Crystal	Space group	System	Functional	Theoretical band gap [eV]
Cu₂CdSiS₂Te₂	Fmm2	(110)-oriented surface, 5.8 Å thick film	HSEsol	1.7